NbO6PbSr2 (P4/mmm) by LDA -> near-Fermi-level density of states (DOS, window half-width ≈ 0.2 eV) 0.085 states/eV per atom
BaCaCd4Sb4 (P2/m) by GGA-PBE (remark: doubtful) -> near-Fermi-level density of states (DOS, window half-width ≈ 0.2 eV) 0.029 states/eV per atom